{"formula": "titanium dichloride", "sg": "Fm-3m", "xc": "MACE-MPA-0 (machine-learned potential)", "lowest optical phonon at the zone centre (negative if imaginary) [cm⁻¹]": 82.28}